r2SCAN+rVV10 run on NaTlO [P2_1/m, No. 11] finished: calculated E_g = 1.3 eV
HSE run on WTeO6 [P21/c] finished: formation enthalpy = -1.4 eV atom⁻¹